First-principles data

We ran r²SCAN on Au$_{3}$In$_{2}$Ga (space group Cmcm) and found that its V/N is 20.8 Å3/atom. When K$_{5}$MnZrNbO$_{5}$F$_{6}$ (space group P-42$_{1}$m) is calculated with PBEsol+U, the lowest optic-mode frequency ω$_{opt}$,min is 35 cm-1. We ran HSE on osarsite (OsAsS) (space group P21/c) and found that its calculated band gap E$_{g}$ is 1.91 eV. Experimentally, OsAsS (P21/c) has a band gap of 1.3 eV. We ran r²SCAN on Ti$_{2}$NbWC$_{4}$ (space group P6$_{3}$/mmc) and found that its mass per unit volume is 8.39 g/cc, its decomposition energy (negative if stable) is 22 meV atom⁻¹, its atomization energy per atom is 7.48 eV atom⁻¹ and its DOS at E$_{F}$ is 0.26 per eV per atom. When Li$_{2}$CuVSe$_{4}$ (space group P-42m) is calculated with r²SCAN, the net magnetization is 0.00 μB per atom. When CsHgAlSe$_{3}$ (space group C2/c) is calculated with r²SCAN, the V/N is 33.5 Å3/atom. When the (321) surface of Mg4P6ON12 (space group I-43m) is calculated with r²SCAN (remark: may be polar), the surface energy per unit area is 2.35 J/m^2. When Cs2Rb6AuIn11 (space group R-3c) is calculated with r²SCAN, the mass per unit volume is 4.49 g/cc, the decomposition energy (negative if stable) is -4 meV atom⁻¹ and the atomization energy per atom is 2.08 eV atom⁻¹. We ran r²SCAN on Li$_{2}$Ba$_{3}$Te$_{2}$F$_{4}$ (space group I4/mmm) and found that its mass per unit volume is 4.88 g/cc, its decomposition energy (negative if stable) is 52 meV atom⁻¹ and its atomization energy per atom is 4.60 eV atom⁻¹. When Rb$_{3}$ReO$_{5}$ (space group P-42$_{1}$m) is calculated with r2SCAN0, the V/N is 19.0 Å3/atom. We ran r²SCAN on Mn$_{5}$FeGa$_{2}$ (space group P-4m2) and found that its V/N is 13.1 Å3/atom. We ran r²SCAN on MgP$_{2}$ (space group I4$_{1}$22) and found that its V/N is 21.6 Å3/atom.